DFT results

| crystal | system | theory | remark | stable charge across the gap of Si0.5Ge0.5 [e] |
|---|---|---|---|---|
| a regular Si-Si bond near the interface of SiO2 on relaxed Si0.5Ge0.5(001) | 0.7 Å into the Si0.5Ge0.5 from interface 2 | r²SCAN | one site in one model; shallow levels aren't counted | 0.00 |